DFT results

When Si–N bond cleavage by HF together with H3O⁺ in the silicon nitride cluster model Si(NHSiH3)2(NH2)-NHSiH3 in aqueous solution (associative mechanism, 3 additional explicit waters, preformed etchant complex at 1 mol/L) is calculated with ωB97M-V/SMD//B3LYP-D4 (remark: this method missed its lab check), the electronic complexation energy (reactant complex minus separated reactants) is -92.6 kJ/mol, the electronic energy of the first saddle point (Si–F bond making with 3 H transfers) relative to the separated-reactant asymptote is -83.6 kJ/mol, the electronic energy of the first intermediate (adduct) relative to the separated reactants is -140.3 kJ/mol, the ΔE(TS2, H transfer) relative to separated reactants is -129.0 kJ/mol, the electronic energy change on forming the second intermediate (an adduct) from the isolated reactants is -163.0 kJ/mol and the ΔE_el of the Si–N bond-breaking transition state TS3 vs. separated reactants is -122.4 kJ/mol.
We ran ωB97M-V/SMD//B3LYP-D4 on the aqueous cleavage of the Al-Sb bond of Al(OH)2(H2O)-SbH2 (a cluster model of AlSb) by HBr (3 further explicit waters, etchant at 1 mol/L, its parts already together, a path on which the metal first binds the new group) (remark: this method missed its lab check; includes the metal's uptake of water; the metal may hold too few waters) and found that its electronic complexation energy (reactant complex minus separated reactants) is -80.4 kJ/mol, its electronic energy of TS1 (Al–Br bond formation) relative to the isolated reactants is -76.3 kJ/mol, its electronic energy of INT1 (scissile bond intact, new group other than water bound to the metal) relative to the isolated reactants is -73.3 kJ/mol, its electronic energy of TS2 (Al-Sb bond cleavage) relative to the separated reactants is -38.6 kJ/mol, its electronic energy of the second intermediate relative to the separated reactants (with the bond broken and a new group other than water on the metal) is -73.0 kJ/mol and its electronic energy change from the separated reactants to transition state 3 (hydrogen transfer) is -61.4 kJ/mol.
When the aqueous cleavage of the Ga-P bond of Ga(OH)2(H2O)-PH2 (a cluster model of GaP) by OH⁻ (no further explicit waters, etchant at 1 mol/L, hydrolysis) is calculated with ωB97M-V/SMD//B3LYP-D4 (remark: this method missed its lab check; includes the metal's uptake of water; the metal may hold too few waters; with so few waters the separated reactants lie too high, so the etchant seems too reactive), the electronic complexation energy (reactant complex minus separated reactants) is -131.4 kJ/mol, the electronic energy of the transition state relative to the separated reactants (Ga-O forms, Ga-P breaks and H transfer) is -32.7 kJ/mol and the electronic energy of the product complex relative to the isolated reactants is -128.0 kJ/mol.
We ran ωB97M-V/SMD//B3LYP-D4 on the aqueous oxidation of the Si-Si bond of Si(SiH3)2(OH)-SiH3 (a cluster model of silicon) by Cl2 (3 further explicit waters, etchant at 1 mol/L, one-step oxidation) (remark: this method missed its lab check) and found that its electronic complexation energy (reactant complex minus separated reactants) is -41.1 kJ/mol, its electronic energy of the transition state relative to the separated reactants (2 Si-Cl bonds form, Si-Si breaks and Cl-Cl breaks) is 8.4 kJ/mol and its electronic energy of the product complex relative to the isolated reactants is -467.8 kJ/mol.